Calculated properties

With DFT-PBEsol, we obtain for F diffusion along the Σ3(111)[1-10] symmetric tilt GB in fcc Cu (remark: the same calculation in r2SCAN missed its lab check) a segregation energy referenced to the solute's lowest-energy site in bulk Cu (negative values favor segregation) of 0.01 eV.